compound	symmetry	case	theory	remark	result
elementary step CNH* → NH* + C* on Mo<sub>3</sub>Si(110) with Si termination	-	-	RPBE//rev-vdW-DF2	-	activation energy from the adsorbed reactant 1.58 eV
Ir	Fm-3m, cubic	close-packed B-type step (triangular microfacet) on the (111) surface, no reconstruction, monolayer-high	LDA on rescaled PBEsol geometries	not checked against measurements; not resolved from the numerical error	step-step interaction coefficient A (energy per unit length A/w², terrace width w) 463 meV Å
aqueous conversion of [Zn(CN)(H2O)5]⁺ (octahedral, singlet, ligand bound by 1 C) to [Zn(CN)(H2O)3]⁺ (tetrahedral, singlet, ligand bound by 1 C)	-	balanced by liquid water; ligand, in any protonation state: cyanide	LC-ωPBE-D3(BJ)/SMD//B3LYP-D4 with no outer waters	not checked against measurements	change in standard Gibbs free energy at 25 °C -8.3 kJ/mol
bare TiN(100) slab	-	reaction C4H9S* + H2 → BuSH + H* at a full inhibitor layer of butanethiol (bound by BuSH → C4H9S* + ½ H2; 5.6 per nm²), 1.78 nm² supercell, gas pressure 10 Pa	transition-state theory on r²SCAN+rVV10	this method missed its lab check on layers' densities and losses; a higher saddle may lie on the way; an unconfirmed saddle; with estimated vibrations	log10 k<sub>r</sub> (reverse reaction, k<sub>r</sub> in s⁻¹) at 250 °C 12.8; log10 of the reactive sticking coefficient at 250 °C -9.6
Cl occupying the oxygen site in a-InGaZnO<sub>4</sub> cooled from the melt at 270 K/ps	-	mean over sites, E<sub>F</sub> = E<sub>c</sub>, versus ½Cl<sub>2</sub> and ½O<sub>2</sub>	DD-PBE0	a learned potential made the glass; not checked against measurements	formation energy at charge +1 2.51 eV
zinc-blende BP	F-43m, cubic	zirconium replacing boron (Zr<sub>B</sub>), charge state +1, off-center Zr, free-carrier scattering neglected, defect concentration 1×10²⁰ cm⁻³	PBEsol (partly with r²SCAN force constants) + T-matrix and Boltzmann transport	the same calculation in r2SCAN missed its lab check on dopants that give free carriers; from a small supercell, whose images affect the defect strongly	average inverse relaxation time for phonon-defect scattering at 1.5 THz 0.51 ns⁻¹; average inverse relaxation time for phonon-defect scattering at 2 THz 2.0 ns⁻¹; average inverse relaxation time for phonon-defect scattering at 3 THz 27 ns⁻¹; average inverse relaxation time for phonon-defect scattering at 4 THz 540 ns⁻¹; average inverse relaxation time for phonon-defect scattering at 6 THz 150 ns⁻¹; average inverse relaxation time for phonon-defect scattering at 8 THz 160 ns⁻¹
W(CO)<sub>2</sub>(g) dissociating to W(CO)(g) and CO(g)	-	-	CCSD(T)//ωB97X-D3(BJ)	not checked against measurements; a ground state's spin is unsure	0 K bond dissociation energy 2.09 eV
α-Al<sub>2</sub>O<sub>3</sub>	R-3c, rhombohedral	barium replacing aluminum (Ba<sub>Al</sub>)	DFT (r2SCAN)	-	unpaired electron count at charge 0 1; unpaired electron count at charge -1 0.0
intermediate species in the vapor-phase ligand exchange of B(CH<sub>3</sub>)<sub>3</sub> with Zn(C<sub>2</sub>H<sub>5</sub>)<sub>2</sub> producing B(CH<sub>2</sub>CH<sub>3</sub>)(CH<sub>3</sub>)<sub>2</sub> and Zn(C<sub>2</sub>H<sub>5</sub>)(CH<sub>3</sub>)	-	on the singlet surface, new bonds made with the old ones still present	PBE0-D3(BJ)//ωB97X-D3(BJ)	not checked against measurements	ΔH(298 K) relative to separated reactants -6.9 kJ/mol
Cl-terminated Si(001)-2×1 (except at the reaction site)	-	reaction SiH3Cl(g) → SiH2Cl* + H* (dissociative adsorption) at the two atoms of one dimer (bare Si and bare Si), 2.36 nm² surface cell	rev-vdW-DF2//r²SCAN+rVV10	not checked against measurements	reactant adsorption energy (negative if bound) -0.65 eV; reaction energy ΔE (separated reactants → product) -2.27 eV
SiHMe3 adsorbed on bare α-quartz SiO2(0001), closed by siloxane bridges	-	0.70 intact molecules per nm²	rev-vdW-DF2//r²SCAN+rVV10	not checked against measurements	adsorption energy (negative if bound) -0.28 eV
CH<sub>3</sub>C(O)CHC(CH<sub>2</sub>)O* + O* → CH<sub>2</sub>C(O)CHC(CH<sub>2</sub>)O* + OH* on Ru(10-15)	-	-	r²SCAN+rVV10//rev-vdW-DF2	the same calculation in rev-vdW-DF2 missed its lab check	reaction barrier referenced to the separately adsorbed reactants 1.37 eV